Calculated properties

amorphous SiO2 with 4.1 OH per nm², C atom (in C3H8ClOSi; bonded to 2 H, C and Si) of the adsorbed product of the step O-Si(nPr)Cl2* + H2O → O-Si(nPr)Cl(OH)* + HCl (earlier: Si(nPr)Cl3 binds at O-H and loses Cl as HCl), coverage 0.69 per nm²; PBEsol ΔSCF on r²SCAN+rVV10 geometries (remark: its lab check passed, but had no case like this; one small patch, and a learned potential made the glass; the surface is metastable, as it has a lower form; the product may have lower forms); C 1s binding energy (referenced to the vacuum level of the adsorbate-free surface, calibrated to one measured line): 290.05 eV